First-principles data

With r2SCAN+D4, we obtain for sodium bromide (Cmcm, #63) (lattice fixed to that of InBr) a theoretical minimum direct band gap of 3.871 eV. Experimentally, unstrained NaBr (NaCl structure, Fm-3m) has a band gap of 7.5 eV (approximate value).